1. a free-standing (100) film of 6 cation layers cut from antipolar orthorhombic (Pbca) Hf0.5Zr0.5O2, indexed on a 10.0 × 5.2 × 5.1 Å cell, Hf and Zr in alternate planes, with 2 NH3 taken up on each face per 27 Å² cell: r2SCAN+rVV10 (remark: not checked against measurements; the bare film is only metastable; sensitive to the arrangement of H) change in ionization potential relative to the bare film (from the bulk VBM, averaged over both surfaces) -3.21 eV
2. free-standing (110) film of 10 cation layers cut from zinc blende (F-43m) ZnO, indexing cell 4.5 × 4.5 × 4.5 Å, surface cell 2×2, HF coverage per face: 3 per 58 Å²: one-shot HSE06 on r2SCAN+rVV10 orbitals and geometries (remark: not checked against measurements; sensitive to the arrangement of H) change in ionization potential relative to the bare film (from the bulk VBM, averaged over both surfaces) 0.29 eV
3. slab model of the orthorhombic Pca21 HfO₂ (101) surface (free-standing, 8 cation layers), polar axis along c, 1 H₂O adsorbed on each surface and 1 H⁺ transferred from the positive to the negative surface per 36 Å² cell: r2SCAN+rVV10 (remark: not checked against measurements; the bare film is only metastable; sensitive to the arrangement of H) change in ionization potential relative to the bare film (from the bulk VBM, averaged over both surfaces) -0.28 eV
4. unsupported 5-cation-layer ZrO₂ (101) slab cleaved from the tetragonal P42/nmc phase, top and bottom surfaces each with 3 NH₃ added per 45 Å², Miller indices of the 3.6 × 3.6 × 5.2 Å cell: one-shot HSE06 on r2SCAN+rVV10 orbitals and geometries (remark: not checked against measurements; sensitive to the arrangement of H) change in ionization potential relative to the bare film (from the bulk VBM, averaged over both surfaces) -2.44 eV